Calculated properties

- (111)-oriented silicon with its outermost atoms capped 1:1 by CH3, surface Si atom (bonded to 3 Si, and to C of the adsorbate; 1.9 Å below the adsorbate-free surface's top heavy atom) beside reacted CF2 (turned into C2H3F2 (with CH3 from the slab, on Si)), areal coverage of 0.87 per square nanometer: r2SCAN+rVV10 (remark: other products may be lower) shortest Si–Si bond length 2.35 angstrom, longest Si-Si bond distance 2.36 angstrom, substrate–adsorbate bond distance d(Si–C) 1.97 angstrom